When a parallel bilayer of GaSe sliding from AbbA BccB to AbbA CaaC stacking (under a vertical pressure of 2 GPa, sites lettered from the bottom, anions in capitals) is calculated with LDA (remark: not checked against measurements), the Frenkel-Kontorova shear soliton energy is 1.056 eV/nm, the tensile domain wall energy (Frenkel-Kontorova model) is 1.709 eV/nm and the Frenkel–Kontorova width of a tensile-type domain wall is 4.50 nm.